We ran rev-vdW-DF2 on the band of the O-H stretch of weakly hydrogen-bonded OH bonded to two Zn (one mode per cell) at the reacting site after the step O-H* + MoO2Cl2 → O-MoO2Cl* + HCl on InGaZnO4 (amorphous, surface OH: 6.9 nm⁻²) (1.2 nm² cell) (remark: not checked against measurements; one small patch, and a learned potential made the glass; the product may have lower forms) and found that its per-cell infrared absorption intensity for light polarized normal to the surface is 52 km/mol. When the Mn-decorated (11-24)[1-100] symmetric tilt grain boundary in hcp Ru (substituting for Ru, 3.1 solute atoms per nm²) is calculated with r2SCAN + Landauer transport (remark: this method missed its lab check on pure metals' clean boundaries; what a magnetic solute adds depends strongly on the functional; may not be converged), the spin-up specific resistance is 1.33 fΩ m² and the spin-down channel area-specific resistance is 1.42 fΩ m².